Calculated properties

formula; symmetry; method; remark; energy of mixing ΔE_mix (reference states: HfRuI₆ and HfRuBr₆, both in space group P-31m) [meV per atom]
monoclinic HfRuI₄Br₂; C2/m; rVV10; doubtful: the cell and its end members may not have kept one structure; -0.371
monoclinic HfRuI₂Br₄; C2/m; vdW-DF; doubtful: the cell and its end members may not have kept one structure; 2.391